Relaxed structures from a DFT study of In on P's site at the In core of the 30° Shockley partial in InP (F-43m)

They can include metastable forms and reference structures, such as a clean host or a free molecule. Learned potentials proposed many of the starting structures, and made any amorphous part.

The defect in the dipole's cell (In289P287, charge +3, net moment 1 μB), relaxed in r2SCAN:
576
Lattice="22.3452 -20.4671 0.9988 21.172 20.4671 -0.9253 0 0 16.707" pbc="T T T"
P 13.006 9.787 -0.414
In 15.428 10.641 -0.31
In 29.904 10.655 -0.327
P 15.457 13.222 -0.313
P 17.897 6.386 -0.234
P 25.14 6.375 -0.18
In 20.314 7.225 -0.191
In 27.536 7.236 -0.225
P 20.287 9.781 -0.22
P 27.512 9.784 -0.246
In 22.7 10.627 -0.206
P 22.703 13.183 -0.181
In 25.109 14.036 -0.204
In 17.89 14.054 -0.214
P 22.806 2.965 -0.095
In 25.201 3.824 -0.105
P 17.948 16.621 -0.144
P 25.134 16.59 -0.13
In 20.386 17.475 -0.095
In 15.864 0.441 0.037
In 22.937 0.414 0.043
P 13.526 -0.479 0.14
In 20.703 -2.985 0.174
In 13.552 -3.033 0.293
In 27.99 -2.997 0.251
P 30.522 -7.238 0.393
P 32.962 -3.753 0.388
In 11.179 -6.561 0.486
In 32.937 -6.352 0.485
P 11.23 -4.048 0.492
P 8.739 -7.276 0.622
In 6.352 -3.007 0.733
In 35.395 -2.943 0.784
P 6.395 -0.444 0.866
In 4.064 0.469 0.979
P 42.921 -0.431 1.059
In 40.527 0.439 1.102
P 4.41 3.002 1.238
P 35.62 -0.398 1.274
In 6.864 3.83 1.3
P 6.921 6.387 1.418
P 9.978 -0.638 1.628
In 35.94 3.984 1.575
P 35.969 6.506 1.586
In 9.36 7.195 1.615
P 11.894 2.919 1.715
In 11.792 10.653 1.657
P 33.537 3.18 1.776
In 14.304 3.822 1.842
P 14.245 6.381 1.758
In 16.666 7.23 1.836
In 31.123 7.335 1.762
P 16.651 9.795 1.788
P 31.127 9.865 1.757
P 21.526 6.374 1.906
P 28.753 6.409 1.865
In 23.933 7.224 1.909
P 23.907 9.778 1.881
In 19.073 10.634 1.858
In 26.311 10.631 1.85
P 19.09 13.197 1.875
P 26.309 13.184 1.871
In 21.509 14.044 1.91
P 19.186 2.972 1.956
P 26.408 2.971 1.995
In 21.594 3.82 1.984
In 28.781 3.861 1.951
P 21.565 16.604 1.987
In 23.981 17.47 1.978
P 24.161 -0.446 2.139
P 31.293 -0.443 2.13
In 12.248 0.409 2.142
In 19.353 0.425 2.144
In 26.543 0.421 2.134
In 21.95 -16.611 2.239
P 16.953 -0.427 2.188
In 33.523 0.697 2.181
P 19.534 -17.477 2.292
P 22.009 -14.056 2.332
In 24.429 -13.208 2.338
In 21.996 -6.389 2.341
P 21.929 -3.836 2.267
In 17.105 -2.978 2.3
In 24.338 -2.996 2.28
In 17.217 -13.158 2.405
P 17.207 -10.615 2.43
P 24.446 -10.65 2.371
In 19.618 -9.778 2.376
In 26.867 -9.811 2.417
P 19.585 -7.228 2.359
P 26.855 -7.249 2.388
In 14.756 -6.396 2.448
P 14.712 -3.843 2.408
P 29.231 -3.842 2.37
In 31.646 -2.983 2.427
In 29.274 -6.409 2.463
In 9.967 -3.102 2.476
P 31.725 -10.693 2.558
In 12.376 -9.802 2.575
P 12.36 -7.259 2.611
P 34.161 -7.231 2.59
In 7.537 -6.434 2.721
In 36.595 -6.414 2.779
P 7.563 -3.885 2.771
P 36.662 -3.842 2.833
In 7.83 0.429 2.795
In 39.111 -3.008 2.963
P 2.963 -0.437 3.079
In 0.576 0.439 3.12
P 39.358 -0.454 3.192
In 37.005 0.437 3.293
P 8.137 2.928 3.372
P 37.116 2.994 3.587
In 10.595 3.718 3.743
P 10.584 6.303 3.725
In 34.767 7.312 3.694
P 32.344 6.534 3.837
In 13 7.2 3.829
P 13.006 9.777 3.762
In 32.331 4.02 3.874
P 17.888 6.37 3.935
P 20.286 9.779 3.947
P 27.523 9.801 3.936
In 15.431 10.62 3.872
In 29.921 10.67 3.863
P 15.462 13.189 3.87
P 15.526 2.967 3.968
P 30.011 2.99 4.022
In 17.951 3.813 4.025
P 25.149 6.382 4.001
In 20.304 7.22 3.983
In 27.544 7.252 3.956
In 22.699 10.632 3.967
P 22.718 13.191 3.987
In 17.888 14.03 3.969
In 25.127 14.053 3.968
P 17.955 16.593 4.048
P 25.194 16.614 4.038
P 22.813 2.97 4.085
In 25.205 3.829 4.079
In 20.381 17.458 4.087
P 27.728 -0.458 4.248
P 20.588 -0.436 4.223
In 15.663 0.423 4.237
In 22.979 0.421 4.226
In 30.082 0.431 4.216
P 23.132 -17.475 4.324
In 25.557 -16.612 4.331
In 18.347 -16.6 4.39
P 25.628 -14.057 4.43
In 20.811 -13.195 4.426
P 23.207 -7.241 4.437
P 18.321 -3.836 4.382
P 25.562 -3.849 4.387
In 20.721 -2.987 4.352
In 27.975 -3.007 4.435
P 13.224 -0.437 4.368
P 18.397 -14.048 4.474
In 28.055 -13.216 4.498
P 28.087 -10.653 4.516
P 20.816 -10.64 4.461
In 16.006 -9.782 4.531
In 23.232 -9.797 4.456
P 15.977 -7.237 4.521
In 18.381 -6.387 4.451
In 25.624 -6.407 4.465
P 32.977 -3.762 4.549
In 13.478 -2.986 4.475
P 13.6 -10.627 4.638
In 30.514 -9.816 4.627
P 30.525 -7.238 4.567
In 11.116 -6.355 4.677
In 32.943 -6.357 4.654
P 11.06 -3.767 4.688
P 8.733 -7.249 4.807
In 6.438 -2.998 4.897
In 35.44 -3.017 4.926
P 6.74 -0.439 4.985
In 4.299 0.429 5.111
P 35.766 -0.475 5.343
P 42.89 -0.448 5.259
In 40.517 0.436 5.313
In 33.536 0.677 5.358
P 4.445 2.981 5.401
In 6.887 3.812 5.457
P 6.931 6.374 5.581
In 35.972 3.932 5.689
P 35.981 6.464 5.755
In 9.363 7.192 5.783
In 11.793 10.647 5.831
P 11.841 2.882 5.922
P 33.572 3.133 5.909
P 14.229 6.351 5.939
P 31.131 9.835 5.94
In 14.273 3.786 6.031
P 28.756 6.4 6.041
In 16.659 7.196 6.012
In 31.139 7.295 5.955
P 16.657 9.756 5.958
In 19.075 10.611 6.033
In 26.301 10.63 6.026
P 19.105 13.172 6.045
P 19.186 2.975 6.131
In 28.797 3.851 6.098
P 21.521 6.378 6.081
In 23.927 7.227 6.081
P 23.897 9.78 6.058
P 26.295 13.182 6.054
In 21.52 14.034 6.081
In 23.999 17.474 6.136
P 26.419 2.968 6.172
In 21.592 3.824 6.158
P 21.589 16.594 6.151
P 16.969 -0.437 6.286
P 24.174 -0.443 6.337
P 31.438 -0.408 6.27
In 19.361 0.426 6.279
In 26.564 0.418 6.34
In 21.937 -16.608 6.417
P 19.521 -17.479 6.466
P 22.003 -14.054 6.508
In 24.421 -13.198 6.515
P 24.445 -10.642 6.547
P 19.583 -7.232 6.544
In 21.994 -6.392 6.522
P 14.711 -3.856 6.536
P 21.927 -3.837 6.454
P 29.252 -3.83 6.541
In 17.103 -2.987 6.457
In 24.335 -2.996 6.462
In 17.219 -13.171 6.576
P 17.206 -10.626 6.614
In 19.617 -9.784 6.556
In 26.867 -9.805 6.595
P 26.861 -7.243 6.563
In 14.759 -6.407 6.609
In 29.281 -6.4 6.636
In 31.671 -2.959 6.58
In 12.105 0.399 6.562
P 31.726 -10.697 6.732
In 12.373 -9.814 6.723
P 12.36 -7.272 6.707
P 34.161 -7.237 6.765
In 7.522 -6.441 6.91
In 9.927 -3.1 6.915
In 36.598 -6.438 6.953
P 7.526 -3.898 6.993
P 36.667 -3.866 7.011
In 39.107 -3.014 7.138
P 3.026 -0.432 7.168
In 0.645 0.441 7.229
In 7.679 0.443 7.224
P 39.299 -0.452 7.388
In 36.935 0.493 7.419
P 8.089 2.961 7.575
P 9.932 -0.628 7.739
P 37.102 3.016 7.771
In 10.56 3.734 7.939
P 10.572 6.313 7.903
In 34.769 7.28 7.866
P 13.005 9.771 7.936
In 32.365 3.875 8.044
P 32.371 6.426 8.013
In 12.994 7.196 8.005
In 15.442 10.58 8.038
In 29.899 10.655 8.026
P 15.492 13.141 8.017
P 15.554 2.973 8.143
P 17.892 6.386 8.121
In 27.531 7.234 8.127
P 20.281 9.782 8.134
P 27.507 9.784 8.108
In 22.694 10.628 8.149
In 17.909 14.011 8.134
P 30.004 2.997 8.196
In 17.965 3.833 8.201
In 25.201 3.825 8.247
P 25.135 6.376 8.174
In 20.308 7.225 8.163
P 22.698 13.185 8.175
In 25.104 14.038 8.151
P 17.997 16.574 8.194
P 25.13 16.592 8.227
P 22.806 2.966 8.259
In 20.421 17.454 8.254
P 20.539 -0.433 8.403
P 27.841 -0.44 8.415
In 15.86 0.44 8.391
In 22.94 0.414 8.4
In 30.229 0.466 8.361
P 23.141 -17.475 8.488
In 25.568 -16.614 8.49
In 20.701 -2.985 8.529
P 13.522 -0.481 8.494
In 18.347 -16.605 8.569
P 25.631 -14.059 8.595
In 20.81 -13.199 8.604
P 20.819 -10.645 8.639
In 23.234 -9.798 8.634
P 23.214 -7.241 8.613
In 18.364 -6.388 8.629
In 25.63 -6.401 8.639
P 18.296 -3.834 8.561
P 25.576 -3.842 8.561
In 13.55 -3.034 8.647
In 27.989 -2.995 8.601
P 18.397 -14.055 8.651
In 28.061 -13.23 8.665
P 28.087 -10.664 8.69
In 15.988 -9.791 8.708
P 15.956 -7.239 8.703
P 30.521 -7.244 8.742
P 32.964 -3.767 8.723
P 13.578 -10.637 8.815
In 30.512 -9.824 8.801
In 11.174 -6.56 8.843
In 32.938 -6.363 8.824
P 11.226 -4.048 8.848
P 8.735 -7.276 8.977
In 6.348 -3.004 9.089
In 35.424 -3.019 9.073
P 6.393 -0.443 9.223
In 4.061 0.468 9.338
P 43.011 -0.454 9.403
P 35.626 -0.449 9.434
In 40.645 0.428 9.403
P 4.407 3.001 9.591
In 6.862 3.826 9.654
P 6.918 6.382 9.772
In 35.951 3.878 9.913
P 35.984 6.419 9.938
P 9.975 -0.637 9.983
In 9.357 7.187 9.968
In 11.788 10.633 10.006
P 11.892 2.918 10.069
P 14.243 6.378 10.114
In 31.131 7.307 10.076
P 31.128 9.843 10.094
P 33.558 3.081 10.162
In 14.302 3.819 10.197
P 28.755 6.397 10.208
In 16.667 7.221 10.2
P 16.651 9.783 10.159
P 23.901 9.78 10.236
In 19.073 10.626 10.22
In 26.305 10.633 10.202
P 19.091 13.189 10.244
P 26.303 13.186 10.226
P 19.182 2.974 10.312
P 26.417 2.967 10.34
In 21.59 3.822 10.336
In 28.794 3.848 10.284
P 21.521 6.376 10.261
In 23.928 7.226 10.261
In 21.51 14.04 10.272
In 23.982 17.469 10.341
P 21.567 16.6 10.357
P 16.95 -0.428 10.541
P 24.184 -0.445 10.486
P 31.386 -0.44 10.511
In 12.245 0.408 10.496
In 19.349 0.426 10.496
In 26.574 0.417 10.466
P 19.529 -17.493 10.638
In 21.947 -16.616 10.592
P 21.93 -3.84 10.621
In 24.339 -2.997 10.633
P 22.004 -14.063 10.684
In 24.425 -13.212 10.691
P 24.442 -10.654 10.724
In 19.613 -9.793 10.729
P 26.852 -7.252 10.739
P 19.583 -7.24 10.712
In 21.994 -6.394 10.694
P 29.232 -3.846 10.717
In 17.103 -2.98 10.654
In 33.674 0.605 10.728
In 17.215 -13.189 10.753
P 17.203 -10.642 10.783
In 26.863 -9.815 10.769
In 14.753 -6.4 10.801
In 29.271 -6.413 10.808
P 14.71 -3.846 10.761
In 9.963 -3.1 10.83
In 31.647 -2.992 10.759
P 31.719 -10.702 10.911
In 12.373 -9.809 10.927
P 34.156 -7.251 10.937
P 12.357 -7.265 10.965
In 36.617 -6.531 11.091
In 7.531 -6.431 11.073
P 36.737 -3.971 11.07
P 7.559 -3.883 11.126
In 37.244 0.349 11.211
In 7.826 0.429 11.152
In 39.165 -3.078 11.294
P 2.967 -0.439 11.444
P 39.53 -0.523 11.509
In 0.583 0.438 11.498
P 8.136 2.928 11.727
P 37.097 2.847 11.967
In 34.774 7.288 12.025
In 10.595 3.718 12.098
P 10.584 6.303 12.079
P 13.004 9.779 12.118
In 32.315 4.042 12.186
P 32.339 6.548 12.172
In 13.001 7.2 12.184
In 15.43 10.62 12.24
In 29.92 10.666 12.197
P 15.455 13.197 12.241
P 15.526 2.968 12.323
P 17.887 6.373 12.301
P 25.149 6.38 12.348
In 20.304 7.221 12.342
In 27.544 7.248 12.297
P 20.285 9.78 12.311
P 27.522 9.798 12.282
In 22.699 10.632 12.326
In 17.887 14.03 12.335
In 25.125 14.053 12.327
P 22.813 2.968 12.432
P 30.007 2.99 12.371
In 17.951 3.815 12.383
In 25.206 3.827 12.42
P 22.716 13.192 12.351
P 17.944 16.597 12.433
P 25.192 16.614 12.401
In 20.374 17.462 12.452
P 27.74 -0.46 12.596
P 20.589 -0.438 12.57
In 15.662 0.424 12.591
In 22.98 0.419 12.565
In 30.093 0.429 12.552
P 23.129 -17.475 12.68
In 25.557 -16.614 12.687
P 25.566 -3.851 12.74
P 18.32 -3.839 12.734
In 20.72 -2.989 12.704
P 13.223 -0.436 12.721
In 18.334 -16.65 12.755
P 18.381 -14.088 12.828
P 25.625 -14.059 12.784
In 20.8 -13.217 12.781
P 20.807 -10.658 12.815
In 23.225 -9.806 12.809
P 23.205 -7.248 12.79
In 18.38 -6.391 12.802
In 25.623 -6.41 12.817
In 13.477 -2.985 12.828
In 27.981 -3.011 12.786
In 28.053 -13.22 12.852
P 28.082 -10.657 12.869
In 16.005 -9.789 12.88
P 15.977 -7.244 12.872
P 30.509 -7.248 12.919
P 32.95 -3.788 12.891
P 13.603 -10.646 12.98
In 30.509 -9.827 12.981
In 11.113 -6.353 13.025
In 32.929 -6.395 13.004
P 11.059 -3.765 13.039
In 35.459 -3.239 13.084
P 8.733 -7.253 13.152
In 6.436 -2.997 13.255
P 6.736 -0.439 13.345
In 35.774 -0.442 13.532
In 4.294 0.428 13.479
P 42.865 -0.442 13.627
In 40.49 0.454 13.723
P 4.446 2.981 13.758
In 6.888 3.813 13.812
In 33.385 0.848 13.92
P 6.933 6.376 13.935
In 35.951 3.919 14.073
P 35.981 6.457 14.094
In 9.365 7.195 14.138
In 11.794 10.654 14.187
P 11.843 2.885 14.277
P 33.497 3.291 14.309
P 14.231 6.357 14.295
In 31.126 7.318 14.289
P 16.651 9.777 14.332
P 31.127 9.852 14.28
In 14.275 3.79 14.386
In 28.785 3.858 14.444
P 21.526 6.375 14.434
P 28.751 6.405 14.386
In 16.657 7.211 14.374
In 23.932 7.223 14.433
P 23.902 9.777 14.411
In 19.074 10.622 14.396
In 26.307 10.627 14.377
P 19.097 13.184 14.417
P 26.3 13.178 14.407
In 21.514 14.041 14.442
P 19.19 2.974 14.484
P 26.41 2.969 14.518
In 21.596 3.822 14.509
P 21.575 16.602 14.519
In 23.989 17.477 14.496
P 16.971 -0.437 14.637
In 19.364 0.425 14.629
P 24.161 -0.447 14.679
P 31.355 -0.403 14.691
In 26.543 0.421 14.675
P 19.522 -17.467 14.837
In 21.944 -16.605 14.776
P 21.927 -3.84 14.806
In 17.103 -2.987 14.809
In 24.336 -2.999 14.814
P 22.002 -14.053 14.865
In 17.218 -13.174 14.927
In 24.421 -13.197 14.87
P 24.444 -10.641 14.9
In 19.616 -9.786 14.908
In 26.867 -9.804 14.95
P 19.582 -7.234 14.895
P 26.861 -7.241 14.917
In 21.994 -6.394 14.875
P 14.712 -3.854 14.887
P 29.263 -3.824 14.895
In 12.107 0.401 14.916
P 17.205 -10.628 14.964
In 14.76 -6.405 14.958
In 29.282 -6.397 14.994
In 31.688 -2.956 14.954
P 31.727 -10.692 15.087
In 12.373 -9.811 15.061
P 12.361 -7.269 15.052
P 34.153 -7.224 15.124
In 7.528 -6.447 15.26
In 36.577 -6.384 15.305
P 7.53 -3.902 15.346
In 9.93 -3.1 15.268
P 36.604 -3.76 15.351
In 39.071 -2.957 15.499
P 3.001 -0.428 15.53
In 0.612 0.439 15.609
In 7.684 0.445 15.578
P 39.177 -0.39 15.751
In 36.79 0.63 15.949
P 8.093 2.964 15.929
P 9.935 -0.628 16.091
P 37.108 3.124 16.175
In 34.766 7.31 16.205
In 10.564 3.739 16.293
P 10.576 6.32 16.258
In 32.291 4.001 16.436
P 32.344 6.524 16.375
In 12.998 7.208 16.36
P 15.557 2.974 16.496
P 29.97 3.021 16.556
In 17.968 3.834 16.554
In 30.114 0.487 16.733
P 23.144 -17.475 16.846
In 25.57 -16.613 16.845
P 20.538 -0.434 16.754
P 27.762 -0.446 16.773
In 18.367 -16.566 16.943
P 25.632 -14.057 16.949
P 18.297 -3.83 16.913
P 25.576 -3.842 16.914
P 18.403 -14.022 17.01
In 20.818 -13.183 16.963
In 28.063 -13.227 17.019
P 28.089 -10.66 17.043
P 20.823 -10.632 16.993
In 23.238 -9.792 16.989
P 23.216 -7.237 16.967
In 18.366 -6.384 16.981
In 25.631 -6.4 16.995
In 15.991 -9.78 17.058
P 15.958 -7.23 17.053
P 13.578 -10.611 17.157
In 30.514 -9.818 17.157
